{"compound": "Ni4TiAs2", "space_group": "#136", "method": "r2SCAN", "site moments (Ti) [μB]": 0.36, "site moments (Ni) [μB]": 0.10}
{"compound": "RbUP2O8", "space_group": "#164", "method": "r2SCAN+U", "site moments (U) [μB]": 0.89}
{"compound": "Pb2NpTeO8", "space_group": "P21/c", "method": "r2SCAN", "site moments (Np) [μB]": 0.86}
{"compound": "Fe21Zr2B6", "space_group": "#225", "method": "r2SCAN", "site moments (Zr) [μB]": -0.53, "site moments (B) [μB]": -0.21}
{"compound": "AgPt2Pd", "space_group": "#166", "method": "r2SCAN", "site moments (Pd) [μB]": 0.41, "site moments (Pt) [μB]": 0.13}
{"compound": "Co5Ti4Mg", "space_group": "#123", "method": "r2SCAN", "site moments (Mg) [μB]": -0.07}
{"compound": "GaZn3Mg4Ba2", "space_group": "#115", "method": "r2SCAN", "site moments (Ba) [μB]": 0.04}
{"compound": "Pu2BaO4", "space_group": "#227", "method": "r2SCAN", "site moments (Pu) [μB]": 4.40, "site moments (O) [μB]": -0.04}
{"compound": "NiP5O14", "space_group": "#14", "method": "r2SCAN+U", "site moments (Ni) [μB]": 1.80}
{"compound": "LaMg2Co9", "space_group": "R-3m", "method": "r2SCAN", "site moments (La) [μB]": -0.23, "site moments (Mg) [μB]": -0.10}
{"compound": "Co6NiPt", "space_group": "C2/m", "method": "r2SCAN", "site moments (Ni) [μB]": 0.73, "site moments (Pt) [μB]": 0.35}
{"compound": "CrCdCs2Cl6", "space_group": "#139", "method": "r2SCAN+U+rVV10", "site moments (Cr) [μB]": 3.45}
{"compound": "Y6SnSb2", "space_group": "P-62m", "method": "r2SCAN+rVV10", "site moments (Sn) [μB]": -0.06}
{"compound": "Rh2YBa3O9", "space_group": "#164", "method": "r2SCAN", "site moments (Rh) [μB]": 0.72}
{"compound": "Rb2NaPuOF5", "space_group": "I4mm", "method": "r2SCAN+U", "site moments (Pu) [μB]": 3.28, "site moments (O) [μB]": -0.11}
{"compound": "Sr3Ni2CmO8", "space_group": "Amm2", "method": "r2SCAN+U", "site moments (Cm) [μB]": 6.41}
{"compound": "ReK3ClF6", "space_group": "#127", "method": "r2SCAN", "site moments (Re) [μB]": 1.47}
{"compound": "Mn6V5Ge", "space_group": "#65", "method": "r2SCAN", "site moments (Ge) [μB]": -0.06}
{"compound": "Co6MnTi5", "space_group": "#65", "method": "r2SCAN", "site moments (Mn) [μB]": 3.58}
{"compound": "PdFe2", "space_group": "#227", "method": "r2SCAN", "site moments (Fe) [μB]": 2.91, "site moments (Pd) [μB]": 0.35}
{"compound": "Hf6FeSn2", "space_group": "P-62m", "method": "r2SCAN", "site moments (Fe) [μB]": 1.38}
{"compound": "UK2CsF8", "space_group": "#139", "method": "r2SCAN+U", "site moments (U) [μB]": 0.87}
{"compound": "Hg2PuF4", "space_group": "C2/m", "method": "r2SCAN+U", "site moments (Pu) [μB]": 3.92}
{"compound": "BaRh2Zn", "space_group": "Pmmn", "method": "r2SCAN", "site moments (Rh) [μB]": 0.17}